Calculated properties

Calculations on 1,2,4-triazole adsorbed on bare Co(0001) (coverage 1.19 per nm², intact) with r²SCAN+rVV10 yield a shortest bond from adsorbate N to surface Co of 2.01 Å, a largest change in C-N bond length on adsorption of -0.013 Å, a largest change in N-H bond length on adsorption of 0.013 Å and a largest change in N-N bond length on adsorption of 0.004 Å.